tetragonal LaCo9Ge4 (space group #140)
functional: DFT-r2SCAN
largest atomic magnetic moment: 1.86 Bohr magnetons
volume magnetization μ0M: 0.83 T
abs(P(EF)): 23 %
energy of the lowest non-ferromagnetic order relative to the ferromagnetic state: 4 meV per magnetic atom

Y3Mg50Zr (space group P3m1)
functional: DFT-r2SCAN
remark: the magnetic order is undecided
largest atomic magnetic moment: 0.62 Bohr magnetons
volume magnetization μ0M: 0.00 T
abs(P(EF)): 0.00 %
energy of the lowest non-ferromagnetic order relative to the ferromagnetic state: -4 meV per magnetic atom

tetragonal Y2V2Si3O12 (space group #122)
functional: r²SCAN+U+rVV10
remark: the magnetic order is undecided
largest atomic magnetic moment: 1.52 Bohr magnetons
volume magnetization μ0M: 0.00 T
energy of the lowest non-ferromagnetic order relative to the ferromagnetic state: 0.0 meV per magnetic atom

triclinic Cu5O5N (space group #2)
functional: r²SCAN+U+rVV10
largest atomic magnetic moment: 0.64 Bohr magnetons
volume magnetization μ0M: 0.00 T
energy of the lowest non-ferromagnetic order relative to the ferromagnetic state: -42 meV per magnetic atom

hexagonal Ta2WB2C2 (space group #194)
functional: DFT-r2SCAN
remark: the magnetic order is undecided
largest atomic magnetic moment: 0.07 Bohr magnetons
volume magnetization μ0M: 0.08 T
abs(P(EF)): 27 %
energy of the lowest non-ferromagnetic order relative to the ferromagnetic state: 0.9 meV per magnetic atom

monoclinic Cs4Mn15S21 (space group #12)
functional: DFT-r2SCAN
largest atomic magnetic moment: 4.09 Bohr magnetons
volume magnetization μ0M: 0.00 T
abs(P(EF)): 0.00 %
energy of the lowest non-ferromagnetic order relative to the ferromagnetic state: -19 meV per magnetic atom

Co7IrAs16O48 (space group C2/m)
functional: r²SCAN+U
remark: the magnetic order is undecided
largest atomic magnetic moment: 2.67 Bohr magnetons
volume magnetization μ0M: 0.03 T
energy of the lowest non-ferromagnetic order relative to the ferromagnetic state: -8 meV per magnetic atom

MgNi2O4 (space group Imma)
functional: r²SCAN+U
largest atomic magnetic moment: 1.66 Bohr magnetons
volume magnetization μ0M: 0.00 T
energy of the lowest non-ferromagnetic order relative to the ferromagnetic state: -115 meV per magnetic atom

rhombohedral NaMo2(PO4)3 (space group #167)
functional: r²SCAN+rVV10
largest atomic magnetic moment: 1.04 Bohr magnetons
volume magnetization μ0M: 0.00 T

triclinic GdBi30CrSe40S8 (space group #1)
functional: r²SCAN+rVV10
remark: the magnetic order is undecided
largest atomic magnetic moment: 6.98 Bohr magnetons
volume magnetization μ0M: 0.05 T
energy of the lowest non-ferromagnetic order relative to the ferromagnetic state: 0.0 meV per magnetic atom

monoclinic In8Ga6AlMoF32 (space group #12)
functional: DFT-r2SCAN
remark: the magnetic order is undecided
largest atomic magnetic moment: 1.67 Bohr magnetons
volume magnetization μ0M: 0.05 T
energy of the lowest non-ferromagnetic order relative to the ferromagnetic state: 0.0 meV per magnetic atom

monoclinic GaNb2O5 (space group #11)
functional: DFT-r2SCAN
largest atomic magnetic moment: 0.23 Bohr magnetons
volume magnetization μ0M: 0.00 T
energy of the lowest non-ferromagnetic order relative to the ferromagnetic state: -7 meV per magnetic atom

cubic Sc6Al2O (space group #225)
functional: DFT-r2SCAN
remark: the magnetic order is undecided
largest atomic magnetic moment: 0.14 Bohr magnetons
volume magnetization μ0M: 0.00 T
abs(P(EF)): 0.00 %
energy of the lowest non-ferromagnetic order relative to the ferromagnetic state: -1 meV per magnetic atom

cubic Fe3Ni4Sb4 (space group #215)
functional: DFT-r2SCAN
largest atomic magnetic moment: 3.28 Bohr magnetons
volume magnetization μ0M: 0.71 T
abs(P(EF)): 24 %
energy of the lowest non-ferromagnetic order relative to the ferromagnetic state: 31 meV per magnetic atom

hexagonal Co2HfGe (space group #194)
functional: DFT-r2SCAN
largest atomic magnetic moment: 1.22 Bohr magnetons
volume magnetization μ0M: 0.00 T
abs(P(EF)): 0.00 %
energy of the lowest non-ferromagnetic order relative to the ferromagnetic state: -44 meV per magnetic atom

orthorhombic Zr2Mo3C5 (space group #63)
functional: DFT-r2SCAN
largest atomic magnetic moment: 0.61 Bohr magnetons
volume magnetization μ0M: 0.00 T
abs(P(EF)): 0.00 %
energy of the lowest non-ferromagnetic order relative to the ferromagnetic state: -18 meV per magnetic atom

trigonal TiMn2Co4Sb3 (space group #156)
functional: DFT-r2SCAN
remark: the magnetic order is undecided
largest atomic magnetic moment: 3.68 Bohr magnetons
volume magnetization μ0M: 0.00 T
abs(P(EF)): 0.00 %
energy of the lowest non-ferromagnetic order relative to the ferromagnetic state: -3 meV per magnetic atom

orthorhombic Ti2IrO6 (space group #51)
functional: DFT-r2SCAN
remark: the magnetic order is undecided
largest atomic magnetic moment: 0.18 Bohr magnetons
volume magnetization μ0M: 0.05 T
abs(P(EF)): 18 %
energy of the lowest non-ferromagnetic order relative to the ferromagnetic state: 0.0 meV per magnetic atom

triclinic Cu3Ge2Nb2O12 (space group #1)
functional: r²SCAN+U
largest atomic magnetic moment: 0.74 Bohr magnetons
volume magnetization μ0M: 0.00 T
energy of the lowest non-ferromagnetic order relative to the ferromagnetic state: -2 meV per magnetic atom

hexagonal VNiSi (space group #189)
functional: DFT-r2SCAN
largest atomic magnetic moment: 1.45 Bohr magnetons
volume magnetization μ0M: 0.00 T
abs(P(EF)): 0.00 %
energy of the lowest non-ferromagnetic order relative to the ferromagnetic state: -46 meV per magnetic atom

monoclinic V3O7 (trivanadium heptoxide) (space group #12)
functional: DFT-r2SCAN
remark: the magnetic order is undecided
largest atomic magnetic moment: 0.74 Bohr magnetons
volume magnetization μ0M: 0.10 T
abs(P(EF)): 85 %
energy of the lowest non-ferromagnetic order relative to the ferromagnetic state: 1 meV per magnetic atom

triclinic Ba7AgCu8Si16O48 (space group #1)
functional: DFT-HSE06
remark: the magnetic order is undecided
largest atomic magnetic moment: 0.74 Bohr magnetons
volume magnetization μ0M: 0.01 T

cubic MgCo2Ge (space group #225)
functional: DFT-r2SCAN
largest atomic magnetic moment: 0.90 Bohr magnetons
volume magnetization μ0M: 0.00 T
abs(P(EF)): 0.00 %
energy of the lowest non-ferromagnetic order relative to the ferromagnetic state: -51 meV per magnetic atom

triclinic Zn10GaTi12N24 (space group #1)
functional: DFT-r2SCAN
remark: the magnetic order is undecided
largest atomic magnetic moment: 0.47 Bohr magnetons
volume magnetization μ0M: 0.02 T

rhombohedral CrBO3 (chromium borate) (space group #167)
functional: r²SCAN+U
remark: the magnetic order is undecided
largest atomic magnetic moment: 2.49 Bohr magnetons
volume magnetization μ0M: 0.81 T
energy of the lowest non-ferromagnetic order relative to the ferromagnetic state: 0.0 meV per magnetic atom

Rh2CoAl (space group Fm-3m)
functional: DFT-r2SCAN
largest atomic magnetic moment: 2.23 Bohr magnetons
volume magnetization μ0M: 0.69 T
abs(P(EF)): 81 %
energy of the lowest non-ferromagnetic order relative to the ferromagnetic state: 66.5 meV per magnetic atom

monoclinic K2Cr3S6 (space group #12)
functional: DFT-r2SCAN
remark: the magnetic order is undecided
largest atomic magnetic moment: 2.73 Bohr magnetons
volume magnetization μ0M: 0.39 T
abs(P(EF)): 98 %
energy of the lowest non-ferromagnetic order relative to the ferromagnetic state: 2 meV per magnetic atom

SrCrN2 (space group P21/c)
functional: DFT-r2SCAN
largest atomic magnetic moment: 1.14 Bohr magnetons
volume magnetization μ0M: 0.00 T
energy of the lowest non-ferromagnetic order relative to the ferromagnetic state: -102 meV per magnetic atom

monoclinic Mg24Zn4CrV3O32 (space group #12)
functional: r²SCAN+U
largest atomic magnetic moment: 3.12 Bohr magnetons
volume magnetization μ0M: 0.00 T
energy of the lowest non-ferromagnetic order relative to the ferromagnetic state: -52 meV per magnetic atom

monoclinic Hf11N15 (space group #12)
functional: DFT-r2SCAN
remark: the magnetic order is undecided
largest atomic magnetic moment: 0.61 Bohr magnetons
volume magnetization μ0M: 0.03 T
abs(P(EF)): 100 %
energy of the lowest non-ferromagnetic order relative to the ferromagnetic state: 0.0 meV per magnetic atom

triclinic NaSr4GdAg6(AsO4)6 (space group #1)
functional: DFT-r2SCAN
remark: the magnetic order is undecided
largest atomic magnetic moment: 6.86 Bohr magnetons
volume magnetization μ0M: 0.13 T
energy of the lowest non-ferromagnetic order relative to the ferromagnetic state: 0.0 meV per magnetic atom

orthorhombic Ni23Pt19 (space group #65)
functional: DFT-r2SCAN
remark: the magnetic order is undecided
largest atomic magnetic moment: 1.01 Bohr magnetons
volume magnetization μ0M: 0.57 T
abs(P(EF)): 69 %
energy of the lowest non-ferromagnetic order relative to the ferromagnetic state: 3 meV per magnetic atom